Calculated properties

[DFT (LDA)] AlBN₂ in No. 164: theoretical band gap = 1.92 eV
[DFT-PBEsol] Mn₂CoNi intermetallic in No. 10, (001)-plane biaxial strain: +2.4%, cell clamped out of plane: density of electronic states g(E) within roughly 0.2 eV on either side of the Fermi level = 1.778 states/eV per atom, average Fermi velocity = 2.383 10⁵ m/s, E_strain = 24.72 meV atom⁻¹, half-trace of the in-plane stress tensor (compression negative) = 15.14 GPa
[DFT-PBEsol] Al₅InP₂As₄ in No. 25: average electron effective mass = 0.30 m_e
[DFT (LDA)] HfSnO₄ (hafnium tin oxide) in No. 65, +1.6% biaxial strain parallel to (100): harmonic average of the effective mass of holes over crystal directions = 1.674 m_e, E_strain = 9.972 meV atom⁻¹, half-trace of the in-plane stress tensor (compression negative) = 8.281 GPa
[PW91] zinc-blende Si₀.₅Ge₀.₅, +2.4% biaxial strain parallel to (110): theoretical minimum direct band gap = 1.004 eV
[DFT-r2SCAN] La2Si2O7 in P21/m, +0.5% biaxial strain in the (001) plane (remark: doubtful: two programs disagree under PBEsol): average electron effective mass = 0.90 m_e
[PBE+D3(BJ)] rock-salt SnSb in No. 225, +1.6% biaxial strain parallel to (001): minimum optical phonon frequency ω_min at the Γ point (imaginary modes negative) = 54.28 cm-1
[PET-OMat-S (machine-learned potential)] BaNi₂Ge₂ (barium nickel germanide) in No. 139: volume per atom = 20.6 Å3/atom
[DFT-PBE] anti-CdI2-type Ti₂O, -1.5% biaxial strain parallel to (0001): volume per atom = 12.1 Å3/atom
[BLYP] AgAu4Pd in P-6m2: density of electronic states g(E) within roughly 0.2 eV on either side of the Fermi level = 0.324 states/eV per atom
[DFT-PBE] CrFeCl₄ (chromium iron chloride) in No. 8: theoretical band gap = 0.00 eV
[DFT-PBE] HfPtTi intermetallic in No. 62, at 10 gigapascals: unit-cell edge length a = 6.360 Å, unit cell dimension b = 4.302 Å, c-axis length = 7.703 Å, ρ = 13.28 g/cm3, average nearest-neighbor distance = 2.600 Å, average Pt-site bond length (9 nearest neighbors) = 2.763 Å
[DFT-PBEsol] WSnS₄ (tungsten tin sulfide) in No. 74, (001)-plane biaxial strain: -3%, cell clamped out of plane: density of electronic states g(E) within roughly 0.4 eV on either side of the Fermi level = 0.406 states/eV per atom, E_strain = 12.77 meV atom⁻¹, half-trace of the in-plane stress tensor (compression negative) = -3.191 GPa
[DFT-r2SCAN] YCoF₆ (yttrium cobalt fluoride) in No. 132: total magnetic moment per atom = 0.50 μ_B/atom
[PET-MAD-S 1.6 (machine-learned potential)] ordered LiBr₀.₇₅Cl₀.₂₅ in No. 221: minimum optical phonon frequency ω_min at the Γ point (imaginary modes negative) = -87.43 cm-1
[DFT-PBEsol] SrLi₄Se₂I₂ in No. 123, strained +3% in shear between [001] and [100]: theoretical band gap = 1.98 eV